Simulation summary

- cubic AuInPd (F-43m): SevenNet-0 (machine-learned potential) (remark: doubtful: the cell and its end members may not have kept one structure) formation energy referenced to the Fm-3m phases of AuIn2 and AuPd2 -198.0 meV per atom
- Au4In7Pd (P-43m): rSCAN (remark: doubtful: the cell and its end members may not have kept one structure) formation energy referenced to the Fm-3m phases of AuIn2 and AuPd2 -42.43 meV per atom